First-principles data

Within HSE, triclinic silver pyrotungstate in P-1 is found to have a calculated band gap of 2.86 eV.
Within HSE, monoclinic MgZn2SnPN5 in P21 is found to have a calculated band gap of 3.01 eV.
Ir4Ga3Ge4 in R-3m was studied in r²SCAN, where its calculated band gap equals 0.00 eV.
Within r²SCAN, tetragonal Ta5HgBi2 intermetallic in P4/mmm is found to have a calculated band gap of 0.00 eV.